First-principles data

compound, symmetry, experimental value, method, result
γ-CuTi, -, "a = 3.12, c = 5.9 Å (γ, B11); CuTi (amorphous): density 6.25 g/cm³", r2SCAN meta-GGA, unit-cell parameter a 3.105 Å; lattice constant c 5.872 Å; theoretical density 6.537 g/cm3; average distance from each atom to its closest neighbor 2.583 Å; minimum interatomic distance 2.539 Å
trigonal YGe2SbTe5, "P3m1, #156", -, rVV10, unit-cell parameter a 4.348 Å; lattice constant c 17.44 Å